{"compound": "Hg3S2Se4Zn3", "space_group": "Cm", "method": "DFT-HSE06", "cell volume per atom [Å³/atom]": 25.1}